Computed values

- Be-doped BP (F-43m, 3.12% of B sites substituted, 1.3×10²¹ cm⁻³), periodic dopants in charge state q = 0, undoped lattice parameters from r2SCAN, w/o SOC: DFT-r2SCAN (remark: the same calculation in HSE06 missed its lab check) m*$_{opt}$ (holes) 0.425 m₀, bare plasma frequency ω$_p$ 2.08 eV